Calculated properties

Compound & Space group & Case & Functional & Remark & Result \\
\hline
Mg₂Si₂P₃As & C2 & Sb-for-P substitution (site 2 of 2), 1/12 substitution & SevenNet-0+D3(BJ) (machine-learned potential) & - & substitution energy E_sub 0.98 eV \\
Al₅PSb₃As & Cm & - & SCAN & - & average electron effective mass 0.37 m₀ \\
MnAl12 & Im-3 & Sb substituting for Mn, 1 in 4 & hybrid DFT (HSE06) & - & substitution energy E_sub 2.78 eV \\
α-FeSi₂ & - & Co-for-Si substitution, 1/16 substitution & hybrid DFT (HSE06) & - & substitution energy E_sub 0.44 eV \\
Sc3HfAl8 & R3m & Mg substituting for Sc (next to 12 Al, 1 Hf and 3 Sc), 1 in 12 & hybrid DFT (HSE06) & - & substitution energy E_sub 1.65 eV \\
PtMoTi₃ & Cmcm & (001)-oriented surface, thickness t = 4.4 Å & DFT (r2SCAN) & - & surface energy per unit area 2.19 J/m² \\
Tl2BiAsTe4 & P2/m & - & hybrid DFT (HSE06) & - & calculated widest gap in the density of states around E_F 0.539 eV; calculated energy gap between occupied and unoccupied states 0.539 eV \\
CuScSe₂ & P2/m & I-for-Se substitution (next to 2 Cu and 3 Sc), 1/16 substitution & hybrid DFT (HSE06) & doubtful: it includes the strain energy of another functional's geometry & substitution energy E_sub 1.61 eV \\
Mo₂SSe₂Te & P3m1 & - & B3LYP & - & calculated widest gap in the density of states around E_F 1.355 eV; calculated energy gap between occupied and unoccupied states 1.355 eV \\
antifluorite CoLi₆O₄ & - & Cd-for-Li substitution (site 2 of 2), 1/24 substitution & DFT (r2SCAN) & - & cell spin magnetic moment 11 Bohr magnetons; largest local spin magnetic moment μ_spin 2.474 Bohr magnetons \\
W₆LuLa₃O₂₄ & P1 & - & DFT (LDA) & doubtful: it includes the strain energy of another functional's geometry & alloy formation enthalpy from the C2/c parent compounds La₂W₃O₁₂ and Lu₂W₃O₁₂ 7.162 meV atom⁻¹ \\
ZnCu₂Au & Pmmm & Ga-for-Cu substitution, 1/16 substitution & DFT (r2SCAN) & - & length of lattice vector a 2.827 angstrom; length of lattice vector b 3.457 angstrom; c lattice constant 5.593 angstrom; average nearest-neighbor distance at the 12-coordinate dopant site 2.720 angstrom; ΔV/V (per-atom volumes) 0.766 % \\
BiMgRb & P4/nmm & (100)-oriented surface, thickness t = 7.4 Å & WC & doubtful: it includes the strain energy of another functional's geometry & surface energy per unit area 0.41 J/m² \\
Ni₃IrB₂ & - & thin film exposing the (100) face, roughly 11 Å in thickness, corresponding to a {111} face of the cubic parent & DFT (LDA) & - & electron work function 5.14 eV \\
NiIrBaAs₂ & I-4m2 & (100)-oriented surface, thickness t = 8.0 Å & DFT (r2SCAN) & - & electron work function 3.40 eV \\
tolbachite (CuCl₂) & C2/m & two-dimensional structure, 1 layer thick & r2SCAN+D3(BJ) & - & cleavage energy 0.22 J/m² \\